Q: What does GGA-PBEsol give for Sc8FeCu2(110) surface [C2/m] (4.5 Å film)?
A: The workfunction is 3.03 eV.